At the r²SCAN level, CaRu2Si2 in I4/mmm shows a real part of the dielectric constant at a wavelength of 633 nm of 1.4 and an imaginary relative permittivity (2nk) at 633 nm of 15.
According to r²SCAN, La₂NiGaSi₂ in Imm2, no. 44 has an absolute value of the nuclear quadrupole coupling constant of gallium of 8.40 MHz and a max. NQR freq. (Ga) of 4.34 MHz.